Computed values

HSE06 ΔSCF gives a Si atom (bonded to 1 P at 2.34 Å and 3 Si at 2.35 to 2.40 Å; bonded to the added P; 0.8 Å into the Si from the interface) at a Si dangling bond (backed by two O and one Si) with P in place of the Si (charge 0; 1.5 Å into the amorphous SiO2 from the interface) in a stack of Si(110) with an overlayer of SiO₂ (remark: atoms' shifts narrowly missed their lab check; one small model of the interface; the frozen core made Si's shifts 12% too large in test molecules) a core-level Si 2p binding-energy shift (relative to the mean line inside the Si without the defect) of -0.13 eV.
HSE06 ΔSCF gives a Si atom (bonded to 3 Si at 2.36 to 2.60 Å and 1 Ge at 2.41 Å; 2.1 Å from the defect's centre; 0.5 Å into the Si from the interface) at a Ge vacancy (charge -2; 0.7 Å into the Si0.5Ge0.5 from the interface) in a stack of Si₀.₅Ge₀.₅ biaxially strained to match the underlying Si(001) substrate (remark: atoms' shifts narrowly missed their lab check; one small model of the interface; the frozen core made Si's shifts 12% too large in test molecules; includes this model's interface dipole) a core-level Si 2p binding-energy shift (relative to the mean line inside the Si0.5Ge0.5 without the defect) of -0.73 eV.